Formula & Symmetry & Case & Theory & Remark & Result & lab value \\
\hline
BaAu2SnS4 & I222, no. 23 & - & r²SCAN+rVV10 & - & density 6.23 g/cm³; E_compound − E_competing phases 24 meV/atom; cohesion energy 4.07 eV atom⁻¹ & BaAu2SnS4 (orthorhombic, C2221): density 6.34 g/cm³ (calculated from lattice parameters) \\
Ba2P6O17 & P2_1, no. 4 & - & r²SCAN+rVV10 & - & V/N 14 A^3/atom & - \\
Be2Ge2Sb3P & C2 & carriers: both & HSE06 with spin-orbit coupling where it matters, averaged at 300 K, over all directions & - & ⟨m_h*⟩ (HSE06) 0.21 mₑ & - \\
HfTiIr & Imma, no. 74 & - & DFT (r2SCAN) & - & density 13.50 g/cm³; E_compound − E_competing phases -31 meV/atom; cohesion energy 6.90 eV atom⁻¹; density of states at the Fermi level 0.67 per eV per atom & - \\
Al2Ge2O7 & C2/c & - & r²SCAN+rVV10 & - & net magnetization 0.0 μB per atom & - \\
Mg2AlAsN4 & Pmn2_1, no. 31 & - & DFT (r2SCAN) & - & calculated direct gap E_g^dir 3.11 eV & - \\
V2PtC & P63/mmc & (10-10) surface & DFT (r2SCAN) & - & E_vac − E_F 4.7 eV & - \\
NiZr2N2 & I4/mmm, no. 139 & - & r²SCAN, for the best-conducting or the mean polarisation & above a zero of ε1 at 1.77 eV that is too damped to count & ħω_p of the lowest plasmon (most conductive polarisation or polarisation average) 16.08 eV & - \\